Computed values

Crystal & Symmetry & Method & Formation energy referenced to the Cm phases of Al$_{5}$Ga$_{3}$Sb$_{4}$As$_{4}$ and Al$_{5}$In$_{3}$Sb$_{4}$As$_{4}$ [meV per atom] \\
\hline
ordered Al$_{0.625}$In$_{0.125}$Ga$_{0.25}$Sb$_{0.5}$As$_{0.5}$ & P1, no. 1 & PBEsol & 4.722 \\